MoLa6O12 [R-3, rhombohedral] by GGA-PBEsol (remark: doubtful) → average electron effective mass 4.88 m₀